First-principles data

compound; case; theory; remark; segregation energy from a substitutional site in bulk Rh (negative if bound) [eV]
Co segregated at the Σ9 (221)[1-10] symmetric tilt grain boundary in fcc Rh; solute at the Rh site with the most free volume, 1 atom per 0.87 nm²; DFT (r2SCAN); this method missed its lab check; -0.05